First-principles data

r2SCAN+rVV10 predicts that Ca6TeI10 (P-1) has a total magnetic moment per atom of 0.00 μ_B/atom. r2SCAN+rVV10 predicts that Bi3O4Br (P2/c) has a total magnetic moment per atom of 0.00 μ_B/atom. DFT (r2SCAN) predicts that IrF7 (Aea2, no. 41) has a total magnetic moment per atom of 0.00 μ_B/atom. r2SCAN+rVV10 predicts that CaPb2Br6 (R-3m, no. 166) has a total magnetic moment per atom of 0.00 μ_B/atom. DFT (r2SCAN) predicts that SmIrSi3 (I4mm, no. 107) (remark: 4f moments left out) has a total magnetic moment per atom of 0.00 μ_B/atom. DFT (r2SCAN) predicts that As2S (C2/c, no. 15) has a total magnetic moment per atom of 0.00 μ_B/atom. DFT (r2SCAN) predicts that Na2HgF6 (Fm-3m) has a total magnetic moment per atom of 0.00 μ_B/atom. r2SCAN+rVV10 gives LiYTe2 (I41/amd) a total magnetic moment per atom of 0.00 μ_B/atom. rVV10 gives YPI (P2_1/c, no. 14) a total magnetic moment per atom of 0.00 μ_B/atom. DFT (PBE) predicts that KNaSiF6 (P4_2/mmc, no. 131) has a total magnetic moment per atom of 0.00 μ_B/atom. DFT (PBEsol) predicts that LuPt2B (P6_222, no. 180) has a total magnetic moment per atom of 0.00 μ_B/atom. DFT (r2SCAN) predicts that ScFeCo4 (F-43m, no. 216) has a total magnetic moment per atom of 1.48 μ_B/atom. DFT (r2SCAN) predicts that Mn2O3 (C2/c, no. 15) has a total magnetic moment per atom of 0.00 μ_B/atom. DFT (r2SCAN) gives SrBi3 (Pm-3m, no. 221) a total magnetic moment per atom of 0.00 μ_B/atom. DFT (r2SCAN) gives CuZn3 (R-3m, no. 166) a total magnetic moment per atom of 0.00 μ_B/atom. hybrid DFT (HSE06) gives KFePdF6 (P4mm) a total magnetic moment per atom of 0.00 μ_B/atom. DFT (r2SCAN) gives K2NaVO4 (Ccc2) a total magnetic moment per atom of 0.00 μ_B/atom. DFT (r2SCAN) predicts that gamma-MnSe has a total magnetic moment per atom of 0.00 μ_B/atom. DFT (r2SCAN) predicts that ZrFeH3 (Cmcm, no. 63) has a total magnetic moment per atom of 0.00 μ_B/atom. DFT (PBE) gives Hf3Te2 (I4/mmm, no. 139) a total magnetic moment per atom of 0.00 μ_B/atom. DFT (r2SCAN) predicts that RbNaSn2O3 (R32, no. 155) has a total magnetic moment per atom of 0.00 μ_B/atom. DFT (r2SCAN) predicts that ScRuGe (P-62m, no. 189) has a total magnetic moment per atom of 0.00 μ_B/atom. DFT (PBE) gives CoNiSi (P-62m, no. 189) a total magnetic moment per atom of 0.00 μ_B/atom. r2SCAN+U predicts that UO2Cl2 (C2/m, no. 12) has a total magnetic moment per atom of 0.00 μ_B/atom. r2SCAN+rVV10 predicts that Cu2Mn3Te4 (I-42m, no. 121) has a total magnetic moment per atom of 0.00 μ_B/atom. DFT (r2SCAN) predicts that GdCoSi2 (Cmcm) has a total magnetic moment per atom of 0.00 μ_B/atom. DFT (r2SCAN) gives Sc9Be4Si8Te3 (P-62m, no. 189) a total magnetic moment per atom of 0.00 μ_B/atom. DFT (r2SCAN) predicts that TaCo2B4 (P4_2/mmc, no. 131) has a total magnetic moment per atom of 0.00 μ_B/atom. r2SCAN+U gives MnTcO3 (C2/c, no. 15) a total magnetic moment per atom of 0.00 μ_B/atom. r2SCAN+U gives VAsO4 (P2_12_12, no. 18) a total magnetic moment per atom of 0.00 μ_B/atom. DFT (PBE) predicts that YRh3B2 (P6/mmm, no. 191) has a total magnetic moment per atom of 0.00 μ_B/atom. DFT (r2SCAN) predicts that HgThF6 (P2_1/m, no. 11) has a total magnetic moment per atom of 0.00 μ_B/atom.